{"compound": "an extra O atom in amorphous W64B20N16", "system": "in one cell, at the highest saddle of the easiest endless path, with nearby atoms W 1.97, W 2.02, W 2.05, W 2.36 Å away, without zero-point energy", "method": "RPBE on rescaled r2SCAN geometries", "remark": "not checked against measurements; for H in metallic glasses such barriers are mostly above the measured ones; a learned potential made the glass", "per-atom activation energy of the permeation coefficient with spin-triplet O2 gas as the reference [eV]": 0.21, "activation barrier for diffusion [eV]": 2.05}